With DFT-r2SCAN, we obtain for kuksite (Pb3Zn3(TeO6)(PO4)2) a max. EO coefficient r_ij of 8.66 pm/V, a maximum n³r of 62.5 pm/V and a maximum electro-optic figure of merit n³r/ε (ε along the field) of 2.84 pm/V.
Calculations on Ag5PTe2S4 (Amm2) with HSE06 with spin–orbit coupling yield an undoped thermopower S at room temperature with relaxation time inversely proportional to the DOS of -127 μV/K, an undoped thermopower S at 600 K with relaxation time inversely proportional to the DOS of -98 μV/K and an undoped thermopower S at 900 K with relaxation time inversely proportional to the DOS of -102 μV/K.